DFT-PBEsol run on orthorhombic K4Li2AsSb in No. 38 (remark: doubtful) finished: static dielectric constant ε_0 = 12.7